| Formula | Space group | Case | Theory | Remark | Result |
|---|---|---|---|---|---|
| Zn5Cd3Se4Te4 | R3m, #160 | bromine at the selenium position (site 2 of 4), 25% Br | HSE06 | doubtful: the moment doesn't fit the electron count, so bands are partly filled on this k-mesh | calculated energy of the lowest unoccupied state relative to the highest occupied state 0.000 eV; total spin moment per cell 0.555 μ_B; largest single-site spin moment (m_max) 0.159 μ_B |
| Ti2Nb5Pd | I4/mmm | - | r2SCAN | - | N(E) within ~0.4 eV of EF 1.370 states/eV per atom |
| NiCo3 | I4/mmm, #139 | - | PBEsol | - | N(E) within ~0.2 eV of EF 1.011 states/eV per atom; mean carrier speed at the Fermi energy 3.148 10⁵ m/s; spin polarisation in the vicinity of the Fermi level -69.90 %; Hill shear modulus 121.1 GPa; Hill Young's modulus EH 311.0 GPa; C11 333.6 GPa |
| Mg5Bi | R32 | - | PBEsol | - | atomic volume 23.7 Å³/atom |